orthorhombic YSbO4 (Cmmm, orthorhombic) / DFT (LDA) (remark: without LO-TO splitting) / maximum zone-center phonon frequency (no LO-TO splitting): 753 cm^-1
tetragonal Y3CuZn2 (P4/mmm, tetragonal) / DFT-HSE06 / lowest ω_opt(Γ) (< 0 if imaginary): 75.02 cm^-1